DFT results

Crystal, Space group, Case, Theory, Remark, Energy of formation [eV]
alpha-NaFeO2-type SrHfN2, R-3m, "neutral Sr interstitial, 28-atom cell, from the pure elements", RPBE, doubtful: it includes the strain energy of another functional's geometry, 10.3
WMoO6, Pm, "neutral Mo-on-W antisite, 32-atom cell, from the pure elements", PET-MAD-S 1.6 (machine-learned potential), doubtful: it includes the strain energy of another functional's geometry, 0.8
Ti3AlC, Pm-3m, "neutral Al vacancy, 35-atom cell, from the pure elements", DFT-r2SCAN, doubtful: it includes the strain energy of another functional's geometry, 3.9
CdBr₂ (cadmium bromide), -, "V_Br (q = 0) in a sheet, 36-atom cell, Br-rich", DFT-PBEsol, doubtful: it includes the strain energy of another functional's geometry, 3.5